Cl on O's site in amorphous InGaZnO4 of low density (4.75 g/cm³) (at an O site originally bonded to Zn at 2.06 Å, In at 2.07 Å, In at 2.09 Å) was studied in r2SCAN (remark: a learned potential made the glass; not checked against measurements; one site in one model; the ion has left its site, so it's more like an interstitial near a neutral vacancy), where its (1+/1−) CTL below the CBM equals -0.19 eV. amorphous gallium zinc oxide (Ga:Zn = 2:1 in atomic ratio) with interstitial oxygen (peroxide site, bond lengths at q = 0: O–Ga 2.04 and 2.21 Å on one end, O–Zn 1.94 Å and O–Ga 2.03 Å on the other) was studied in HISS (remark: a learned potential made the glass; not checked against measurements, and a related check on crystals missed; a single hole may be bound too weakly; one site in one model), where its (0/1−) CTL below the CBM equals 1.90 eV, its (1−/2−) CTL below the CBM equals 2.42 eV, its acceptor ionization energy (0/1−) equals 2.37 eV and its (1−/2−) CTL above the VBM equals 1.84 eV. an O2 molecule at an interstitial site in amorphous InGaZnO with an In:Ga:Zn ratio of 3:1:1 (void-adjacent site, q = 0 geometry: triplet O2, d(O–In) = 2.59 Å, no metal bond on the second O) was studied in HSE06 (remark: a learned potential made the glass; not checked against measurements, and a related check on crystals missed; one site in one model; includes a lasting rearrangement of the glass), where its (0/2−) CTL below the CBM equals 0.34 eV, its (0/1−) CTL below the CBM equals 0.53 eV and its (1−/2−) CTL below the CBM equals 0.16 eV. the N_O defect in amorphous Ga2O3 (site: O, original bonds: O–Ga 1.83 Å, O–Ga 1.93 Å, O–Ga 1.95 Å) was studied in HSE06 (relaxed in HSE06) (remark: a learned potential made the glass; not checked against measurements, and a related check on crystals missed; the RPA puts such levels lower in energy; one site in one model), where its (1+/1−) CTL below the CBM equals 1.64 eV. self-trapped holes (a peroxide at charge +2) in amorphous In-Ga-Zn oxide (In:Ga:Zn = 1:2:1) (on atoms within a few Å of an O site at the top of the valence band, originally bonded to Zn at 1.89 Å, Zn at 1.92 Å, Zn at 1.94 Å) was studied in HSE06 (remark: a learned potential made the glass; not checked against measurements, and a related check on crystals missed; one site in one model; includes a lasting rearrangement of the glass), where its (2+/0) CTL below the CBM equals 2.03 eV and its (2+/0) CTL above the VBM equals 0.78 eV. Within HSE06, fluorine substituting for oxygen in amorphous indium gallium zinc oxide (In:Ga:Zn = 1:1:4) (O site originally coordinated by two Zn at 1.97 and 1.97 Å and two In at 2.08 and 2.48 Å) (remark: a learned potential made the glass; not checked against measurements; one site in one model) is found to have a (1+/1−) CTL below the CBM of -0.91 eV. Within r2SCAN, amorphous indium gallium oxide (In:Ga = 1:5 in atomic ratio) with interstitial hydrogen (site-averaged value) (remark: a learned potential made the glass; not checked against measurements; the RPA puts such levels lower in energy; some of its traps are shallow in r2SCAN, and may ionise in a larger cell) is found to have a (1+/1−) CTL below the CBM of -0.57 eV and a depth of the ε(+1/-1) transition level below the CBM, after any downhill hop at each charge of -0.59 eV. Within r²SCAN+rVV10, Si_ad on free-standing ML h-BN (remark: the conduction band edge is a weakly bound state; such values missed their lab check) is found to have a (2+/1+) CTL below the CBM of 6.84 eV, a donor ionization energy (1+/0) of 4.47 eV and a (0/1−) CTL below the CBM of 0.98 eV.